Task: estimate the transition-state theory on r2SCAN+rVV10 (no better than guessing on published processes) result for the initial uptake of AlCl3 after the inhibitor (dimethylamino)trimethylsilane (100 Pa; a full layer wherever it stays) on bare copper(111) versus amorphous SiO2, OH coverage 4.1 nm⁻² (partial pressure of the precursor: 10 Pa) (remark: this method missed its lab check on sticking probabilities; first steps on ideal surfaces, not a film's selectivity; one patch of a glass that a learned potential made; the limits are for a further step that takes 1 s or no time; the reference surface relaxed to a lower form; the slab has a lower form; this approach missed its lab check on selectivity; uptake on Cu(111) may be too high; uptake on SiO2 may be too high).
Answer: lower limit of log10 of the uptake rate on Cu(111) over that on SiO2 (250 °C) 6.6 and upper limit of log10 of the uptake rate on Cu(111) over that on SiO2 (250 °C) 8.2